GeS2Sn (Pmc21, orthorhombic), freestanding sheet, thickness 1 layer; DFT (LDA); cleavage energy E_cl: 0.57 J/m²